formula & symmetry & system & method & remark & result \\
\hline
monoclinic Hf$_4$Pt$_3$Ag & Pm & - & r2SCAN+rVV10 & - & average volume per atom 19 A^3/atom \\
tetragonal Ru$_3$Mo$_3$Ni$_2$ & P4mm & - & DFT (r2SCAN) & - & crystallographic density D$_x$ 10.83 g/cm³; ⟨d$_{NN}$⟩ 2.600 angstrom; a 3.768 angstrom; lattice constant c 7.651 angstrom; average Ru-site bond length (12 nearest neighbors) 2.650 angstrom \\
rhombohedral Ba$_4$AgAu$_2$Bi & R3m & R3m chemical order, 75% hetero-pairs & DFT (r2SCAN) & - & D(E) averaged from about 0.4 eV below to about 0.4 eV above E$_F$ 0.570 states/eV per atom; energy relative to the ordered R$\bar{3}$m structure 1.289 meV per atom \\
stibivanite (Sb$_2$VO$_5$) & C2/c & AFM stacking of FM (001) layers & DFT (r2SCAN) & - & largest on-site spin moment 0.997 μ_B; ΔE with respect to the FM-initialized state -6.98 meV per V atom \\
YCo2Si2 & I4/mmm & at 10 GPa & vdW-DF-C09 & - & D(E) averaged from about 0.2 eV below to about 0.2 eV above E$_F$ 0.543 states/eV per atom \\
C12H10CuN12 & P-1 & +0.75% biaxial strain in the (001) plane & PBE0-1/3 & - & largest on-site spin moment 0.786 μ_B \\
trigonal NiGa$_4$ & P3$_1$21 & - & SevenNet-l3i5 (machine-learned potential) & without LO-TO splitting & highest Γ-point phonon frequency 246 cm⁻¹ \\
rhombohedral YSc$_3$Ru$_6$Ni$_2$ & R3m & - & DFT (r2SCAN) & - & D(E) averaged from about 0.4 eV below to about 0.4 eV above E$_F$ 0.786 states/eV per atom \\